Computed values

Formula	Symmetry	Method	Remark	Enthalpy of mixing ΔH_mix from the P2/m end members Pb2SnHgTe4 and Pb2ZnHgTe4 [meV per atom]
Hg2SnZnPb4Te8	C2/m	DFT-PBEsol	doubtful: the cell and its end members may not have kept one structure	5.680